First-principles data

Compound; Symmetry; measured; Theory; Remark; Bulk modulus K [GPa]
TlAlPAs; Pmm2; -; MACE-MPA-0 (machine-learned potential); -; 64
BeMnO2; I-42d, #122; -; r²SCAN; not the ground state; 164
ZrRuFePb; F-43m; -; r²SCAN; -; 181
Ge; -; bulk modulus = 75 GPa (diamond, 300 K); r²SCAN; -; 71
Fe3Co2Pt; P-3m1, #164; -; MACE-MPA-0 (machine-learned potential); -; 212
MoAu7; P-6m2; -; EAM (force field); -; 160
VCu5; Cmmm; -; PET-OMat-S (machine-learned potential); -; 134
AgGaSe2; P-4m2; AgGaSe2 (chalcopyrite, I-42d): bulk modulus = 65 GPa; PBEsol; -; 62
Cu7Ag; Fm-3m, #225; -; HSE06; -; 122
FeAlPb; I4mm, #107; -; PBEsol; doubtful: two programs disagree under PBEsol; 34
Sr2CaNAs; P4/mmm, #123; -; PET-OMat-S (machine-learned potential); -; 52
MnMoP2; P6_3/mmc, #194; -; PET-OMat-S (machine-learned potential); -; 168
CaSrPBr; R3m; -; r²SCAN; -; 35
YPd2Zn; R-3m, #166; -; PET-OMAD-S (machine-learned potential); -; 95
Ba2Ag2Bi2Se3S3; Pm, #6; -; MACE-MPA-0 (machine-learned potential); -; 35
HgMg3S4; R3m, #160; -; GAM; -; 52